First-principles data

compound  space group  functional  remark  relative energy vs. the P-3m1 polymorph [meV per atom]
SiSn  F-43m  PET-MAD-S 1.6 (machine-learned potential)  -  -35.04
Ag1 F3 Li2  C2/m  PET-MAD-S 1.6 (machine-learned potential)  doubtful: it relaxed to a cell whose proportions differ from the given one's by over 8%  74.24